Computed values

CF2 adsorbed on Co(0001) was studied in r²SCAN+rVV10//rev-vdW-DF2 (remark: the same calculation in rev-vdW-DF2 missed its lab check), where its formation energy w.r.t. HF(g) + CH$_{4}$(g) + H$_{2}$(g) equals 2.52 eV.
Within ωB97M-V/SMD//B3LYP-D4, the aqueous cleavage of the Si-H bond of Si(OSiH3)(SiH3)2-H (a cluster model of silicon's native oxide) by OH⁻ (3 further explicit waters, etchant at 1 mol/L, associative path) (remark: this method missed its lab check; rough, as its top isn't a saddle) is found to have a ΔG‡ at 25 °C (maximum rise in G from the reactants or any prior minimum) of 36.5 kJ/mol and a log₁₀(k$_{TST}$/s⁻¹) per bond (25 °C, [etchant] = 1 M) of 6.4.
Within ωB97M-V//ωB97X-D3(BJ), the gas-phase dissociative ionization e⁻ + SbCl2(OMe) → SbCl(OMe)⁺ + Cl + 2 e⁻ (remark: not checked against measurements) is found to have a 0 K thermochemical threshold energy of 11.17 eV.
Within ωB97M-V/SMD//B3LYP-D4, the aqueous cleavage of the Ge-Ge bond of Ge(GeH3)(OH)2-GeH3 (a cluster model of germanium) by water (helped by HF) (3 further explicit waters, etchant at 1 mol/L, direct path with no adduct) (remark: this method missed its lab check; the change with temperature is unreliable; ωB97M-V's barriers for Ge and SiGe are far above those from measured etch rates) is found to have a ΔG‡ at 80 °C (maximum rise in G from the reactants or any prior minimum) of 160.1 kJ/mol and a log₁₀(k$_{TST}$/s⁻¹) per bond (80 °C, [etchant] = 1 M) of -10.8.
Within HSE06 on r²SCAN geometries, an O vacancy (charge +1; the missing O was bonded to 2 In and 1 Ga; nearest metals Ga at 1.3 Å, In at 1.9 Å, In at 2.7 Å, Ga at 3.3 Å and Zn at 3.6 Å) in InGaZnO$_{4}$ in a low-density amorphous state at 5.53 g/cm³ (remark: not checked against measurements; a learned potential made the glass; this form is never the stable one in HSE06) is found to have an RMS field spread σ$_{B}$ of the whole In, Ga and H EPR hyperfine pattern about its center of gravity of 209.9 mT, an rms EPR linewidth ΔB$_{rms}$ (whole pattern, In, Ga and H hyperfine structure, top-contributing nucleus left out) of 37.2 mT and an effective fraction of the ~170-atom cell over which the spin is delocalised (participation ratio) of 0.048.
polar orthorhombic (Pca21) Hf0.5Zr0.5O2 with Ti on 6.25% of the cation sites ((111) film at -2% biaxial strain, one quasi-random Hf15Zr15Ti2O64 cell, single domain, axis 1 the long one and 3 along the polarization as counted from fluorite) was studied in r²SCAN+rVV10 (remark: not checked against measurements), where its C$_{11}$ equals 432 GPa, its C$_{22}$ equals 413 GPa, its C$_{33}$ equals 387 GPa, its C$_{23}$ equals 135 GPa, its C$_{13}$ equals 130 GPa and its C$_{12}$ equals 177 GPa.
the gas-phase reaction NiI2 + NH3 → NiI(NH2) + HI was studied in transition-state theory on ωB97M(2)//PBE0-D3(BJ) (remark: not checked against measurements; the saddle lies below the separated products; the barrier from the reactants' complex may be much higher), where its log10 of the pseudo-first-order rate constant in s⁻¹ at 100 Pa of co-reactant and 200 °C equals -5.3, its log10 of the pseudo-first-order rate constant in s⁻¹ at 100 Pa of co-reactant and 300 °C equals -3.5 and its log10 of the pseudo-first-order rate constant in s⁻¹ at 100 Pa of co-reactant and 400 °C equals -2.3.
Within DFT-PBEsol, the band of the Ge-H stretch of GeH bonded to Ge and two Si (mixed with the Ge-H stretch of GeH bonded to two Ge and Si; 2 modes per cell) on Si0.5Ge0.5(100), with OH on each dimer's Si and H on its Ge, on alternate sides of the row (computational cell 1.2 nm² in area) (remark: not checked against measurements; one random arrangement of the alloy) is found to have an IR band intensity per simulation cell (electric field along the surface normal) of 29 km/mol.
Within DFT-HSE06, oxygen vacancy in amorphous In–Ga–Zn–O (In:Ga:Zn = 4:1:1) (174-atom model no. 5) (remark: a learned potential made the glass; not checked against measurements; the highest saddle's energy is only estimated; a lower path may be missing) is found to have a long-range E$_{m}$ from the lowest-energy site in the +2 charge state of 1.65 eV.
Within transition-state theory on rev-vdW-DF2//r²SCAN+rVV10, the reaction [C4H12NSi]* + Ru(PhEt)(Et-chd) → [C4H12NSi]Ru(PhEt)* + Et-chd (Ru(PhEt)(Et-chd) = (1-ethyl-1,4-cyclohexadiene)(ethylbenzene)ruthenium) at a full inhibitor layer of bis(dimethylamino)dimethylsilane (bound by SiMe2(NMe2)2 + H* → SiC4H12N* + C2H7N; 2.1 per nm²) on a-SiO$_{2}$ (4.1 OH/nm²) (surface cell area 1.45 nm², p = 10 Pa) (remark: not checked against measurements; a spectator ligand has slipped on or left its metal; from a constrained structure, not a true saddle; one patch of a glass that a learned potential made; the separated products may be too high; the slab has a lower form; the true top may be higher; with estimated vibrations) is found to have a log10 of the net turnover frequency in s⁻¹ at 150 °C, neglecting competing reactions of -37.7, a log10 of the net turnover frequency in s⁻¹ at 250 °C, neglecting competing reactions of -30.9 and a log10 of the net turnover frequency in s⁻¹ at 350 °C, neglecting competing reactions of -26.3.
the loss of one CH$_{3}$CH(CH$_{2}$)CH$_{3}$ ligand from Al(CH$_{3}$CH(CH$_{2}$)CH$_{3}$)3F* to form Al(CH$_{3}$CH(CH$_{2}$)CH$_{3}$)2F* + CH$_{3}$CH(CH$_{2}$)CH$_{3}$* on the aluminum/rhodium-terminated RhAl(110) facet was studied in r²SCAN+rVV10//rev-vdW-DF2 (remark: the same calculation in rev-vdW-DF2 missed its lab check), where its reaction barrier measured from the adsorbed reactant equals 0.73 eV.
Within r²SCAN+rVV10//rev-vdW-DF2, a (111)-oriented surface of Rh$_{2}$Si (Pnma, no. 62) (outer planes as cut: Rh/Rh/Rh/Rh at depths of 0.0/0.2/0.3/0.5 Å, axes: 5.5 × 3.9 × 7.4 Å) (remark: not checked against measurements) is found to have an E$_{surf}$ (at mid-range chemical potentials) of 2.9 J m⁻².